Crystal  System  Functional  Remark  Result
reaction CH3C(CH2)C(CH2)(CH3)O* → dmbd* + O* on Ru(10-11)  dmbd: 2,3-dimethylbutadiene  optB88-vdW//rev-vdW-DF2  not checked against measurements  reaction energy (each species adsorbed separately) -1.14 eV
ring opening of adsorbed cyclo[CCCH(O)CCHCH] to CCHCHCCCHO* on Mo(111)  -  r²SCAN+rVV10//rev-vdW-DF2  not checked against measurements  reaction energy (each species adsorbed separately) -1.34 eV
SiOCH, modeled as methylated amorphous SiO2 with 2.8 Si-CH3 and 1.4 OH per nm²  reaction [C2H3O2]* + MoCl5 → Cl* + [C2H3O2]MoCl4 at a full inhibitor layer of acetic acid (bound by AcOH + OH* → C2H3O2* + H2O; 0.7 per nm²), 1.45 nm² supercell  optB88-vdW//r²SCAN+rVV10  not checked against measurements; one patch of a glass that a learned potential made; the slab may have a lower form  reaction energy (from the separated reactants to the adsorbed products) -0.37 eV; reaction energy (from the separated reactants to the separated products) -0.06 eV
otherwise H-covered Si(001)-2×1 with rebonded SB steps  reaction BH2* + H* → BH* + H2(g) (elimination from an adsorbed fragment; the group's H leaves with the other site's H) at two neighbouring rebonded atoms at a step's foot (Si-BH2 and Si-H), 4.73 nm² cell  r²SCAN+rVV10  not checked against measurements; the initial surface has a lower form; the surface rearranged as it relaxed  reaction energy (to the separated products, at the best site found) 0.86 eV
the reaction Ni(CH2CHCH2)(Cp)* → Ni(cyclo[CCHCHCHCH])(CH2CHCH2)* + H* on Al/Ni-terminated NiAl(110)  -  r²SCAN+rVV10//rev-vdW-DF2  this method puts whole depositions too far uphill  reaction energy (each species adsorbed separately) -1.05 eV
the reaction CHCHCHCHCO* + O* → CCHCHCHCO* + OH* on Rh(111)  -  r²SCAN+rVV10//rev-vdW-DF2  not checked against measurements; the slab's lower magnetic state isn't used  reaction energy (each species adsorbed separately) 0.19 eV
the reaction cyclo[C(CH2CH3)(O)CHCHCHCH]* → (EtCp)* + O* on Ir(111)  -  RPBE//rev-vdW-DF2  not checked against measurements  reaction energy (each species adsorbed separately) -0.19 eV
reaction cyclo[CH(SiH)CHCHCHCH]* → cyclo[CH(Si)CHCHCHCH]* + H* on Ni/Si-terminated NiSi(010) (axes b < a < c)  -  RPBE//rev-vdW-DF2  not checked against measurements  reaction energy (each species adsorbed separately) 0.35 eV